We ran PET-OMat-S (machine-learned potential) on substitutional Zr on the Sc site (next to 10 Al and 3 Cu) in orthorhombic Sc$_{2}$PdCuAl$_{4}$ [No. 38] (1 out of 8) and found that its ΔE$_{sub}$ is 0.09 eV.

When monoclinic Sr$_{2}$Pd$_{4}$InGa [No. 15] is calculated with PET-OMat-S (machine-learned potential), the B$_{0}$ is 48 GPa.

We ran GGA-PBEsol on the (10$\bar{1}$1) rhombohedral GST124 surface [No. 166] (3.7 Å thin film) and found that its WF is 4.90 eV.

We ran DSH on a neutral In-on-Ga antisite (site 1 of 3) in In4Ga3AlAs8 [Pm] (32-atom cell) and found that its computed max. energy gap near E$_{F}$ is 1.006 eV and its computed HOMO-LUMO gap is 1.006 eV.

When orthorhombic Sc$_{2}$Hf$_{3}$Zr$_{3}$N$_{8}$ [No. 69] is calculated with N12, the density of states within about 0.4 eV of the Fermi energy is 0.290 states/eV per atom and the E$_{mix}$ (ref. ScZr$_{3}$N$_{4}$ and ScHf$_{3}$N$_{4}$, both Pm$\bar{3}$m) is -0.702 meV per atom.

We ran GGA-PBEsol on tetragonal MoRu$_{2}$Ni [No. 123] and found that its density of states within about 0.4 eV of the Fermi energy is 0.838 states/eV per atom.

We ran SOGGA on Cl substituting for Se (site 3 of 3) in Ta2Se3Te [P-6m2] (1 in 18) (remark: doubtful: it includes the strain energy of another functional's geometry) and found that its ΔE$_{sub}$ is -0.77 eV.

We ran HSE on a neutral O interstitial in tetragonal Sr$_{2}$Zn$_{4}$GeSi$_{3}$ [No. 115] (30 atoms per supercell) and found that its density of states within about 0.4 eV of the Fermi energy is 0.145 states/eV per atom.

We ran HSE on Ti5IrGa2 [I4/mmm] and found that its density of states within about 0.2 eV of the Fermi energy is 0.448 states/eV per atom.

When substitutional Ti on the Hf site in cubic MgHfFe$_{4}$ [No. 216] (1 out of 4) is calculated with r²SCAN (remark: doubtful), the density of states within about 0.4 eV of the Fermi energy is 0.782 states/eV per atom, the near-E$_{F}$ spin polarization is -47.58 %, the total spin moment m$_{s}$ of the cell is 30.65 μB and the largest single-site spin moment (m$_{max}$) is 2.376 μB.

When the (010) surface of K2TlBr3 [Immm] (6.5 Å film) is calculated with HSE, the computed energy gap is 4.93 eV.

When a (100)-oriented film of SrPt$_{2}$ZnGe (thickness: approx. 9 Å, indexing: ordered cell, substitution: Pd for outermost Pt) is calculated with HSE (remark: doubtful), the density of states within about 0.2 eV of the Fermi energy is 0.349 states/eV per atom.

When substitutional Pt on the Ag site in rhombohedral silver indium selenide [No. 166] (1 out of 7) is calculated with r²SCAN, the density of states within about 0.4 eV of the Fermi energy is 0.258 states/eV per atom.

We ran r2SCAN+rVV10 on the (110) monoclinic MgAg$_{8}$Sn$_{2}$ surface [No. 12] (3.9 Å thin film) and found that its density of states within about 0.2 eV of the Fermi energy is 0.395 states/eV per atom.

We ran r2SCAN+SOC on the (100) tetragonal TiNb$_{2}$Si$_{2}$ surface [No. 127] (10.0 Å thin film) and found that its density of states within about 0.2 eV of the Fermi energy is 0.733 states/eV per atom.

We ran r²SCAN on the (101) tetragonal MoRu$_{3}$Al$_{2}$ surface [No. 123] (8.5 Å thin film) and found that its surface energy γ is 2.95 J/m².

When a neutral Ta-on-Ni antisite (site 2 of 5) in TaNi14Zn [P4/mmm] (32-atom cell, from the pure elements) is calculated with GGA-PBEsol, the energy of formation is -1.17 eV.

When an atomically thin sheet of orthorhombic WMoSeTe$_{3}$ [No. 31] (layer count 1) is calculated with r2SCAN+rVV10, the average nearest-neighbor distance ⟨d$_{NN}$⟩ is 2.628 Å, the thickness between the outermost atoms is 3.670 Å, the a-axis lattice constant is 3.475 Å and the cell parameter along the b axis is 6.021 Å.

When monoclinic YSc$_{2}$Al$_{2}$N$_{5}$ [No. 12] is calculated with PET-MAD-S 1.6+D3(BJ) (machine-learned potential), the enthalpy of formation is -1.81 eV per atom.

We ran GGA-PBEsol on Ge substituting for Si (10-fold site) in Co2AuSi4 [R-3m] (1 in 16) and found that its ΔE$_{sub}$ is 0.77 eV.

We ran PET-OMat-S (machine-learned potential) on the (110) tetragonal Fe$_{4}$RhPd$_{4}$ surface [No. 139] (11.2 Å thin film) and found that its surface energy γ is 1.99 J/m².

When orthorhombic SrPdIn [No. 62] is calculated with r²SCAN, the a-axis lattice constant is 7.614 Å, the cell parameter along the b axis is 4.578 Å, the c is 8.564 Å, the calculated density is 6.873 g/cm³, the average nearest-neighbor distance ⟨d$_{NN}$⟩ is 2.947 Å and the minimum interatomic distance is 2.826 Å.

When a (100)-oriented film of PdAgF$_{4}$ (~11 Å slab cut parallel to the {110} planes of the tetragonal parent structure) is calculated with HSE03 (remark: doubtful), the WF is 6.89 eV.

When the (110) cubic PtGaGe surface [No. 216] (10.5 Å thin film) is calculated with WC (remark: doubtful: it includes the strain energy of another functional's geometry), the surface energy γ is 1.11 J/m².

When substitutional Ga on the Mn site in tetragonal manganese mononitride [No. 139] (1 out of 16) is calculated with v2-sregTM, the density of states within about 0.4 eV of the Fermi energy is 0.409 states/eV per atom, the near-E$_{F}$ spin polarization is -5.13 %, the total spin moment m$_{s}$ of the cell is 3.401 μB and the largest single-site spin moment (m$_{max}$) is 3.156 μB.

We ran HSE on the (001) monoclinic TiMoSi$_{4}$ surface [No. 12] (14.1 Å thin film) and found that its density of states within about 0.2 eV of the Fermi energy is 0.388 states/eV per atom.

We ran TASK on the (11$\bar{2}$0) rhombohedral Mg$_{2}$Cd$_{3}$SeTe$_{4}$ surface [No. 160] (6.8 Å thin film) and found that its ionization energy is 5.73 eV.

When SrInAlTe4 [P4/nbm] is calculated with GGA-PBEsol, the C13 is 13.42 GPa, the C33 is 62.03 GPa, the C44 is 13.71 GPa, the Poisson's ratio ν$_{H}$ in the Hill approximation is 0.254, the longitudinal acoustic velocity (polycrystalline average) is 2.939 km/s and the polycrystalline shear wave velocity is 1.688 km/s.

When the (110) surface of TaRu2In [Fm-3m] (6.7 Å film) is calculated with PET-OMAD-S (machine-learned potential), the surface energy γ is 2.20 J/m².

When the (11-20) surface of Ti4CP2N [P-3m1] (6.3 Å film) is calculated with r²SCAN, the surface energy γ is 2.21 J/m².

When a neutral missing Cu atom in a sheet of copper sulfate (24 atoms per supercell) is calculated with HSE, the computed max. energy gap near E$_{F}$ is 3.506 eV, the computed HOMO-LUMO gap is 2.322 eV, the total spin moment m$_{s}$ of the cell is 1 μB and the largest single-site spin moment (m$_{max}$) is 0.758 μB.

We ran r2SCAN+SOC on a neutral Mg-on-Ir antisite in Mg3ZrIr4 [P4/mmm] (32-atom cell) and found that its density of states within about 0.4 eV of the Fermi energy is 0.329 states/eV per atom.